We ran RPBE on the rhenium–vacancy pair moving on the tantalum sublattice in bcc Ta (path: the lowest for long-range travel) (remark: the same calculation in PBEsol missed its lab check) and found that its isotropic principal value of the saddle's elastic dipole less the ground state's orientation average (positive if it expands the crystal) is 1.6 eV.